We ran r2SCAN on BaNiC2 (No. 119) and found that its density is 4.37 g/cc and its E_coh is 5.57 eV/atom.
We ran r2SCAN on LaYCl6 (No. 147) and found that its density is 3.59 g/cc, its energy above the lowest-energy combination of other phases is 17 meV per atom and its E_coh is 4.67 eV/atom.
When NaAgC2 (No. 187) is calculated with r2SCAN, the density is 2.95 g/cc, the energy above the lowest-energy combination of other phases is 432 meV per atom and the E_coh is 4.39 eV/atom.
We ran r2SCAN+rVV10 on Tl2PdSnSe4 (No. 140) and found that its density is 7.31 g/cc, its energy above the lowest-energy combination of other phases is 16 meV per atom and its E_coh is 3.38 eV/atom.
When lithium monoboride (No. 194) is calculated with PBE, the density is 1.36 g/cc, the energy above the lowest-energy combination of other phases is -1 meV per atom, the E_coh is 4.09 eV/atom and the density of states at the Fermi energy is 0.18 per eV per atom.
We ran PBE on Cs2RuO2Cl4 (I4/mmm) and found that its density is 3.16 g/cc, its energy above the lowest-energy combination of other phases is -5 meV per atom and its E_coh is 3.55 eV/atom.
When Fe3ScO6 (Pna21) is calculated with r2SCAN, the density is 4.63 g/cc, the energy above the lowest-energy combination of other phases is 57 meV per atom and the E_coh is 5.68 eV/atom.
When Cs5AgS2 (No. 44) is calculated with PBE, the density is 3.17 g/cc, the energy above the lowest-energy combination of other phases is 50 meV per atom and the E_coh is 2.25 eV/atom.
When Mn4FeSb4As (No. 15) is calculated with r2SCAN, the density is 6.86 g/cc, the energy above the lowest-energy combination of other phases is 54 meV per atom, the E_coh is 3.24 eV/atom and the density of states at the Fermi energy is 0.37 per eV per atom.
We ran PBE on K3V5O10 (No. 1) and found that its density is 3.79 g/cc, its energy above the lowest-energy combination of other phases is 49 meV per atom, its E_coh is 5.58 eV/atom and its density of states at the Fermi energy is 0.25 per eV per atom.
We ran r2SCAN on BaPd3Pb2 (No. 183) and found that its density is 10.06 g/cc, its E_coh is 3.82 eV/atom and its density of states at the Fermi energy is 0.34 per eV per atom.
We ran r2SCAN on LuZn3 (Cmcm) and found that its density is 8.83 g/cc, its E_coh is 2.51 eV/atom and its density of states at the Fermi energy is 0.47 per eV per atom.
We ran r2SCAN on LaAuAl (Imm2) and found that its density is 8.47 g/cc, its energy above the lowest-energy combination of other phases is -20 meV per atom and its density of states at the Fermi energy is 0.50 per eV per atom.
When PdBe2 (I4/mmm) (no spin) is calculated with r2SCAN, the density is 6.70 g/cc, the E_coh is 4.25 eV/atom and the density of states at the Fermi energy is 0.31 per eV per atom.
We ran r2SCAN+rVV10 on CrF2 (P21/c) and found that its density is 3.90 g/cc and its E_coh is 4.55 eV/atom. As measured, it has a density of 3.79 g/cm³ (monoclinic) and a cohesive energy of 4.75 eV per atom (heats of formation).
When Rb2NaHoF6 (I4/m) is calculated with HSE06, the density is 4.45 g/cc and the energy above the lowest-energy combination of other phases is -12 meV per atom.
We ran r2SCAN+D4 on arsenic(III) selenide (No. 12) and found that its density is 5.27 g/cc and its energy above the lowest-energy combination of other phases is 19 meV per atom. In experiments on As2Se3 (monoclinic, P21/c), the density is 4.85 g/cm³ (single crystal, 293 K).
We ran r2SCAN on K2Pb2S3 (No. 155) and found that its density is 3.97 g/cc and its E_coh is 3.20 eV/atom.
We ran PBE on Ba2PCl (No. 166) and found that its density is 3.94 g/cc and its E_coh is 3.89 eV/atom. Experiment gives Ba2PCl (R-3m) a density of 4.01 g/cm³ (anti-α-NaFeO2 type).
When NaV2F6 (C2/m) is calculated with r2SCAN+rVV10, the density is 3.53 g/cc and the E_coh is 5.01 eV/atom.
We ran PBE on Sc6Ni5Al7 (No. 174) and found that its density is 4.23 g/cc, its energy above the lowest-energy combination of other phases is 4 meV per atom, its E_coh is 4.65 eV/atom and its density of states at the Fermi energy is 0.64 per eV per atom.
When dolomite-type barium titanium borate is calculated with r2SCAN, the density is 4.18 g/cc, the energy above the lowest-energy combination of other phases is -15 meV per atom and the E_coh is 6.64 eV/atom.
We ran r2SCAN on Sc3TiFe2Si4 (No. 8) and found that its density is 4.27 g/cc, its energy above the lowest-energy combination of other phases is 59 meV per atom, its E_coh is 5.15 eV/atom and its density of states at the Fermi energy is 0.44 per eV per atom.
We ran PBE on Ta3MnFe2 (No. 164) and found that its density is 13.67 g/cc, its energy above the lowest-energy combination of other phases is 39 meV per atom, its E_coh is 6.54 eV/atom and its density of states at the Fermi energy is 0.76 per eV per atom.